Calculations on LiFe(PO4)(OH) (lithium iron hydroxyphosphate) (P-1, no. 2) with r2SCAN+U yield a magnetic moment of 0.00 μ_B/atom.
Calculations on CsSrNpBr6 (P-31c, no. 163) with r2SCAN+U yield a magnetic moment of 0.44 μ_B/atom.
Calculations on Ni2Pd (I4/mmm, no. 139) with DFT (r2SCAN) yield a magnetic moment of 0.61 μ_B/atom.
With r2SCAN+U, we obtain for TlZnCrF6 (P312, no. 149) a magnetic moment of 0.33 μ_B/atom.
With r2SCAN+U, we obtain for FeP4O12 (Pnma, no. 62) a magnetic moment of 0.00 μ_B/atom.
Calculations on EuAcMg2 (P4/mmm, no. 123) with DFT (r2SCAN) yield a magnetic moment of 0.00 μ_B/atom.
With r2SCAN+U, we obtain for K2Fe(SO4)2·2H2O (P-1, no. 2) a magnetic moment of 0.00 μ_B/atom.
With r2SCAN+U+rVV10, we obtain for KCoAlCl6 (C2, no. 5) a magnetic moment of 0.00 μ_B/atom.